formula, symmetry, case, method, remark, result
Tl2CdGeS4(100) surface, "I-42m, No. 121", 7.7 Å thin film, r2SCAN, -, ionization potential 6.31 eV
Mo3Ir, "Pm-3n, No. 223", -, mBEEF, -, density of states within about 0.4 eV of the Fermi level 1.079 states/eV per atom
W2ReMo2S6Se4, "Cm, No. 8", -, r²SCAN+D3(BJ), -, energy of formation -0.76 eV per atom
MnCo2Al, Fm-3m, "Ga substituting for Mn, 1 in 8", BEEF-vdW, doubtful: it includes the strain energy of another functional's geometry, substitution energy 0.00 eV
double perovskite MgLa2GeO6, -, "Te replacing Mg, site fraction 1/4", DD-r²SCANH, -, theoretical widest gap near the Fermi level 3.692 eV; theoretical gap between filled and empty levels 3.692 eV
Fe2Co4CGe2, I4/mmm, -, PET-OMat-S (machine-learned potential), -, bulk modulus 197 GPa
Cu7Ge, "Fm-3m, No. 225", "Bi replacing Ge, site fraction 1/4", r²SCAN+SOC, doubtful, substitution energy 1.85 eV
Rb7KH2Cl2Br4, "Cm, No. 8", -, HSE06, -, mean distance from K to its 6 nearest neighbours 3.297 Å; mean distance from Rb to its 6 nearest neighbours 3.347 Å
RhBiS2, "R-3m, No. 166", "neutral Rh-on-Bi antisite, periodic cell with 28 atoms", LDA, -, density of states within about 0.4 eV of the Fermi level 0.317 states/eV per atom
Ag2Zn3Ga2(100) surface, "C2/m, No. 12", 8.6 Å thin film, HSE06, -, theoretical band gap 0.00 eV
1T-TiSe2, -, "Cd replacing Ti, site fraction 1/9", r²SCAN+D3(BJ)-ATM, -, density of states within about 0.4 eV of the Fermi level 0.291 states/eV per atom
TaPd9Ga2, "P4/mmm, No. 123", "Hg replacing Ga, site fraction 1/8", vdW-DF2, doubtful: it includes the strain energy of another functional's geometry, substitution energy 1.42 eV